* non-crystalline InGaZnO<sub>4</sub>, Zn atom (bonded to 4 O; 4.00 Å from the defect) at an O vacancy holding two H (charge +2; as one H on metal and a hydroxyl; the missing O was bonded to 2 In, 1 Ga and 1 Zn; nearest metals In at 2.0 Å, Zn at 2.1 Å, Ga at 2.3 Å, In at 2.8 Å and Zn at 3.2 Å): LAK on r2SCAN geometries (remark: such values missed their lab check; a learned potential made the glass; the sign means little, as η is near 1) quadrupole coupling C_Q of ⁶⁷Zn -18.2 MHz
* a-HfO<sub>2</sub> with a surface OH coverage of 6.7 per nm², reaction O-H* + HfCp(NMe2)3 → O-Hf(C5H5)(NMe2)2* + HNMe2 (HfCp(NMe2)3 = (cyclopentadienyl)tris(dimethylamido)hafnium) at a full inhibitor layer of 3-hexyne (bound by hexyne + H* → C6H11*; 2.5 per nm²), at a gas pressure of 10 Pa, in a 1.19 nm² simulation cell: transition-state theory on r2SCAN+rVV10 (remark: not checked against measurements; a surface atom is drawn up, over an unknown barrier; an unconfirmed saddle; one patch of a glass that a learned potential made; with estimated vibrations) Arrhenius activation energy of the reaction from the adsorbed state (250 °C) 2.07 eV, log10 of the prefactor of the reaction from the adsorbed state in s⁻¹ (250 °C) 8.1, log10 of the rate constant of the reaction from the adsorbed state in s⁻¹ (250 °C) -11.9, log10 of the reverse rate constant in s⁻¹ (250 °C) 6.8, log10 of the reaction probability per collision (250 °C) -24.7
* Al(CH<sub>3</sub>)<sub>2</sub>Cl + SiHCl<sub>3</sub> → Al(SiCl<sub>3</sub>)(CH<sub>3</sub>)Cl + CH<sub>4</sub> (silylation, gas phase): CCSD(T)//ωB97X-D3(BJ) (remark: not checked against measurements) reaction enthalpy at 298 K -1.3 kJ/mol
* clean InP(001)-2×4 with mixed dimers, neutral Ga atom on In's site, 2.77 nm² cell: RPBE//r2SCAN+rVV10 (remark: r2SCAN+rVV10 missed its lab check) segregation energy from the sixth atomic layer to the top atomic layer (negative if favourable) 0.30 eV, segregation energy from the sixth atomic layer to the second atomic layer (a fourfold site next to one cation) (negative if favourable) 0.11 eV, segregation energy from the sixth atomic layer to the second atomic layer (a fourfold site next to two cations) (negative if favourable) 0.18 eV, segregation energy from the sixth atomic layer to the second atomic layer (a threefold site next to one cation) (negative if favourable) 0.13 eV, segregation energy from the sixth atomic layer to the fourth atomic layer (negative if favourable) -0.05 eV
* isolated neutral Co–In atom pair, lowest-energy electronic solution found, vs. two non-interacting atoms: scalar-relativistic Hartree-Fock (remark: not checked against measurements) interaction energy (0.7 Å apart) 617.3 eV, interaction energy (0.8 Å apart) 377.5 eV, interaction energy (0.9 Å apart) 242.2 eV, interaction energy (1 Å apart) 157.9 eV, interaction energy (1.1 Å apart) 104.0 eV, interaction energy (1.2 Å apart) 69.11 eV
* hydroxylated (101) surface of α-cristobalite SiO<sub>2</sub>, initially with 4.9 single silanol groups nm⁻², after adsorbing 4.9 HCl nm⁻², reaction HCl(g) → HCl(surface, split or whole), 1.63 nm² supercell: rev-vdW-DF2//r2SCAN+rVV10 (remark: not checked against measurements) mean reaction energy (from zero up to this coverage) -0.50 eV, mean reaction energy (from 3.7 per nm² up to this coverage) -0.54 eV
* gas-phase dissociative ionization e⁻ + HNMe2 → NMe2⁺ + H + 2 e⁻, parent molecule: dimethylamine: PBE0-D3(BJ)//ωB97X-D3(BJ) (remark: a ground state's spin is unsure; the ion is taken intact, though it has a lower isomer) thermochemical threshold energy at 0 K 12.46 eV
* lone V atom on a substrate-free pristine 1H-WS<sub>2</sub> single layer: RPBE on r2SCAN+rVV10 geometries (remark: not checked against measurements; assumes that the spin changes freely) barrier to pass through the sheet from where it lands 3.17 eV
* magnesia, B–H defect pair (B<sub>Mg</sub>–H<sub>i</sub>), charge 0, C3v symmetry, local vibrational mode: the 4th highest of 4, 2-fold degenerate: r²SCAN (remark: its lab check passed, but had no case like this) isotope shift of the harmonic wavenumber (¹⁰B in place of ¹¹B at the defect's B) 20.6 cm-1
* H_i near the a-HfO<sub>2</sub>/a-InGa<sub>3</sub>Zn<sub>2</sub>O<sub>8</sub> interface, amorphous InGa<sub>3</sub>Zn<sub>2</sub>O<sub>8</sub> layer, 1.1 Å away from interface 1, bonded to 1 oxygen when the charge is +1 and to 2 zinc when it is -1: HSE (remark: one site in one model; shallow levels aren't counted) stable charge across the gap of amorphous InGa3Zn2O8 1 e
* aqueous oxidation of the Si-Si bond of SiH2(OH)-SiH2PH2 (a cluster model of phosphorus-doped silicon) by H2O2, multistep oxidation in 1 M etchant with 3 extra explicit solvent waters: DLPNO-CCSD(T)/CBS//B3LYP-D4 plus ωB97M-V/SMD solvation (remark: this method missed its lab check; the change with temperature is unreliable) log10 of the Eyring rate per bond in s⁻¹ (80 °C, 1 mol/L of etchant) -2.9
* adsorbed CH<sub>3</sub>C(O)CHCCH<sub>2</sub> on Mo(321): rev-vdW-DF2 shortest bond from adsorbate C to surface Mo 2.19 Å, shortest bond from adsorbate O to surface Mo 2.10 Å, longest C-C bond length within the adsorbate 1.51 Å, C-O bond length within the adsorbate 1.38 Å